Simulation summary

DFT (PBE) predicts that the (110) surface plane of SiSe<sub>2</sub> (space group I-42d, No. 122) (6.3 Å thick film) has an E<sub>surf</sub> of 0.4 J/m². RPBE predicts that the (0001) surface of Zn2Ti3O8 (space group R-3m) (14.1 Å film) (remark: doubtful: it includes the strain energy of another functional's geometry) has an E<sub>surf</sub> of 0.2 J/m². WC gives the (0001) surface of β-Si3N4 (space group P63/m) (7.3 Å film) (remark: doubtful: it includes the strain energy of another functional's geometry) an E<sub>surf</sub> of 2.9 J/m². Experimentally, Si3N4 (phase not stated) has a mean surface energy of 1.8 J/m² (powder, clean, not oxidised). MACE-MPA-0 (machine-learned potential) predicts that the (100) surface plane of Ni<sub>2</sub>AlAs (space group Pmn2<sub>1</sub>, No. 31) (10.6 Å thick film) has an E<sub>surf</sub> of 1.3 J/m². PET-OMat-S (machine-learned potential) gives the (11-20) surface plane of MoGeC<sub>2</sub> (space group P3m1, No. 156) (8.0 Å thick film) an E<sub>surf</sub> of 1.7 J/m². PBE+D3 gives the (010) surface plane of orthorhombic LiInSe<sub>2</sub> (12.8 Å thick film) (remark: doubtful: it includes the strain energy of another functional's geometry) an E<sub>surf</sub> of 0.5 J/m². r2SCAN+D3(BJ)-ATM predicts that the (100) surface plane of ordered CdS<sub>0.2</sub>Se<sub>0.8</sub> (space group Imm2, No. 44) (4.3 Å thick film) (remark: doubtful: it includes the strain energy of another functional's geometry) has an E<sub>surf</sub> of 0.4 J/m². DFT-LDA gives the (001) surface plane of Ru<sub>2</sub>Al<sub>3</sub> (space group I4/mmm, No. 139) (14.3 Å thick film) (remark: doubtful: it includes the strain energy of another functional's geometry) an E<sub>surf</sub> of 1.5 J/m². DFT (PBEsol) predicts that the (001) surface plane of Mg<sub>2</sub>Ag (space group I4/mmm, No. 139) (20.2 Å thick film) has an E<sub>surf</sub> of 0.8 J/m². DFT-LDA gives the (10-11) surface of B6P (space group R-3m) (9.5 Å film) (remark: doubtful: it includes the strain energy of another functional's geometry) an E<sub>surf</sub> of 3.6 J/m². PET-OMAD-S (machine-learned potential) predicts that the (100) surface of PbSi2Ge3 (space group I-4m2) (6.2 Å film) has an E<sub>surf</sub> of 0.8 J/m². DFT (PBE) predicts that the (100) surface of In2S2Se (space group C2) (4.9 Å film) has an E<sub>surf</sub> of 0.3 J/m².